With r2SCAN, we obtain for Al6Co6VNb4TaLi6 in P1 (remark: doubtful: the gap is so narrow that the bands may be inverted) an orientationally averaged effective hole mass (harmonic average) of 0.846 m₀. With HISS+SOC, we obtain for the (11-20) InAsF6 surface in R-3 (15.2 Å film) a calculated Eg^dir of 5.277 eV. With mBEEF, we obtain for Ba5AuAg4 in P4/mmm a DOS near EF (about ±0.2 eV) of 0.863 states/eV per atom. With PET-OMAD-S (machine-learned potential), we obtain for neutral interstitial B (B_{i}) in Mg-Pt-Pd compound MgPtPd4 in Cmmm (36-atom cell, from the pure elements) a defect formation enthalpy ΔHf of -1.10 eV. Calculations on an Al-on-Ge substitution (Al_{Ge}) in Pd6Ge2As in P31m (1 in 12) with r2SCAN (remark: doubtful) yield a DOS near EF (about ±0.4 eV) of 0.238 states/eV per atom. With HSE06, we obtain for the (11-20) surface of TiIr2RhAl4 in R-3m (8.5 Å film) (remark: not the ground state) a calculated bandgap energy of 0.00 eV. With rVV10, we obtain for a 2D form of tantalum nickel sulfide (Ta2NiS4) in P-3m1 (2 layers) a cleavage energy of 0.49 J/m^2. Calculations on titanium tin oxide (Ti5Sn3O) in P63/mcm with r2SCAN yield a DOS near EF (about ±0.4 eV) of 0.654 states/eV per atom. Calculations on a neutral Sc antisite on the In site (Sc_{In}) (4-fold site) in scandium indium sulfide (ScIn2S4) in Imma (28-atom cell) with PBEsol yield a DOS near EF (about ±0.4 eV) of 0.399 states/eV per atom. Calculations on the (110) surface of Ti-Co-Al compound TiCo2Al3 in P4/mmm (9.9 Å film) with HSE06 (remark: doubtful: it includes the strain energy of another functional's geometry) yield a surface energy per unit area of 2.31 J/m^2. Calculations on a Pb-on-Mn substitution (Pb_{Mn}) in hexagonal CoMnGe in P63/mmc (1 in 12) with SevenNet-l3i5 (machine-learned potential) yield an energy of substitution of 2.76 eV. With TPSS, we obtain for the (010) surface of SrN6 in Fddd (5.7 Å film) a calculated Eg^dir of 4.311 eV. With EAM (force field), we obtain for the (100) tetragonal Al3Zr surface (6.0 Å film) a surface energy per unit area of 1.03 J/m^2. Calculations on the (10-10) Cs3ClBr2 surface in P-3m1 (13.0 Å film) with PBEsol+D3(BJ) yield an EA of 1.11 eV. Calculations on the Cs-Rb-Cu-Bi compound Cs3Rb2CuBi2 in R-3m with HSE06 yield an incompressibility of 13 GPa. Calculations on a Sn-on-Ge substitution (Sn_{Ge}) (next to 3 Cu and 6 Sc) in scandium copper germanide (ScCuGe) in P31m (1 in 9) with rMS-RPBEl (remark: doubtful: it includes the strain energy of another functional's geometry) yield an energy of substitution of 0.82 eV. With DD-RSH-CAM, we obtain for a Bi-on-Te substitution (Bi_{Te}) (next to 6 Li and 3 Na) in sodium lithium telluride (NaLiTe) in P-62m (5.56% Bi) a total spin magnetic moment of the cell of 1 Bohr magnetons and a maximum atom-resolved spin moment of 0.331 Bohr magnetons. With PBEsol, we obtain for an In-on-Ge substitution (In_{Ge}) in alpha-cristobalite GeO2 in P41212 (1 in 8) an energy of substitution of 3.53 eV. Calculations on a neutral Na-on-Li antisite in Rb2NaLiTe2 in P-4m2 (24-atom cell, from the pure elements) with r2SCAN yield a defect formation enthalpy ΔHf of 0.07 eV. With AM05, we obtain for an Ag-on-Cd substitution (Ag_{Cd}) in SnCdAsSb in Cc (1 in 8) (remark: doubtful: it includes the strain energy of another functional's geometry) an energy of substitution of 0.75 eV. Calculations on a Sn-on-Sb substitution (Sn_{Sb}) (site 2 of 2) in B5P2AsSb2 in R3m (1 in 6) with optB88-vdW (remark: doubtful: it includes the strain energy of another functional's geometry) yield an energy of substitution of 0.53 eV. Calculations on tin germanide (Sn3Ge2) in Cm with r2SCAN yield a DOS near EF (about ±0.4 eV) of 0.413 states/eV per atom. With BEEF-vdW, we obtain for a neutral Pt vacancy (site 1 of 4) in MoPt9Cu2 in P4/mmm (48-atom cell, from the pure elements) (remark: doubtful: it includes the strain energy of another functional's geometry) a defect formation enthalpy ΔHf of 1.01 eV. Calculations on Pd9Te16N2 in R3m (far pair) with N12 (remark: doubtful: it includes the strain energy of another functional's geometry) yield a pair association energy (negative favors association) of -0.148 eV. With r2SCAN, we obtain for a neutral Y vacancy (V_{Y}) in yttrium nickel arsenide (YNi4As2) in P42/mnm (28-atom cell) a mean radial displacement of the defect's first coordination shell (positive outward) of -0.034 Å and a max. displacement of host atoms of 0.193 Å. Calculations on the (10-10) surface of Rb2NaRhCl6 in P-3m1 (6.0 Å film) with r2SCAN yield an EA of 3.43 eV. With HISS, we obtain for the (110) surface of Ti3CN2 in Cmcm (8.0 Å film) (remark: doubtful: it includes the strain energy of another functional's geometry) a surface energy per unit area of 2.32 J/m^2. With PBEsol, we obtain for the (10-10) Y3As2Bi surface in P-3m1 (7.2 Å film) a surface energy per unit area of 1.63 J/m^2. Calculations on the (100) surface of Mg5In in Amm2 (9.7 Å film) with r2SCAN yield a surface energy per unit area of 0.75 J/m^2. Calculations on the Ti-Mo-Pt-Al compound TiMo5PtAl in Pmm2 with r2SCAN yield a unit-cell parameter a of 4.962 Å, a b of 4.998 Å and a lattice constant c of 4.965 Å. Calculations on the Mg-Y-Zn compound MgY3Zn4 in R-3m with r2SCAN yield a DOS near EF (about ±0.4 eV) of 0.565 states/eV per atom. With PET-OMat-S (machine-learned potential), we obtain for the Ta-Nb-Ru compound TaNb6Ru7 in C2/m a ΔHf of -0.25 eV/atom.